With r2SCAN, we obtain for the Sc_{Si} defect in diamond cubic elemental silicon (charge +1, Sc relaxed off the site) (remark: rough, as its electronic state depends on the k-points; rough, as an atom is too loosely held to be harmonic; sensitive to a small gap between the defect's levels) a smallest eigenvalue of the on-site force-constant matrix of Sc of 4.7 eV/Å², an on-site IFC of Sc (intermediate axis) of 6.2 eV/Å² and a largest eigenvalue of the on-site force-constant matrix of Sc of 11.9 eV/Å².
Calculations on the Sc_{Si} defect in zinc-blende carborundum (charge -1) with r2SCAN yield an onsite force constant Φ_ii of the scandium atom along any direction of 21.0 eV/Å².
Calculations on the Sc_{Mg} defect in rock-salt magnesia (charge +1) with HSE06 yield an onsite force constant Φ_ii of the scandium atom along any direction of 20.9 eV/Å².
Calculations on the Sc_{Ga} defect in IGZO (space group R3m, No. 160) (ordered model, neutral) with PBEsol yield a smallest eigenvalue of the on-site force-constant matrix of Sc of 16.3 eV/Å², an on-site IFC of Sc (intermediate axis) of 21.2 eV/Å² and a largest eigenvalue of the on-site force-constant matrix of Sc of 21.2 eV/Å².